Simulation summary

## monoclinic sodium vanadium molybdenum oxide Na2VMoO4 (space group C2/m), under biaxial strain of +3% in the (010) plane
DFT (PBEsol) results
remark: doubtful
a-axis length: 11.79 angstrom
b-axis lattice constant: 2.834 angstrom
unit cell dimension c: 5.121 angstrom
ρ: 5.037 g/cm3
⟨dNN⟩: 2.132 angstrom
minimum first-shell coordination distance d_min of Mo: 2.108 angstrom

## tetragonal nickel silver silicide NiAgSi4 (space group P4/mmm), under biaxial strain of -2% in the (001) plane
DFT (PBEsol) results
a-axis length: 3.687 angstrom
unit cell dimension c: 6.717 angstrom
ρ: 5.071 g/cm3
⟨dNN⟩: 2.392 angstrom
minimum first-shell coordination distance d_min of Ag: 2.662 angstrom
distance from Ag to its farthest first-shell neighbor: 2.662 angstrom

## monoclinic intermetallic Au2Ni3Sn2 (space group C2/m)
DFT (PBE) results
a-axis length: 12.04 angstrom
b-axis lattice constant: 4.051 angstrom
unit cell dimension c: 5.282 angstrom
ρ: 10.96 g/cm3
⟨dNN⟩: 2.595 angstrom
cell angle beta (conventional cell): 108.2 °

## monoclinic niobium chromium molybdenum phosphide NbCr2MoP4 (space group Pm), at 6 GPa
DFT (PBE) results
a-axis length: 5.460 angstrom
b-axis lattice constant: 3.132 angstrom
unit cell dimension c: 6.641 angstrom
ρ: 6.304 g/cm3
⟨dNN⟩: 2.342 angstrom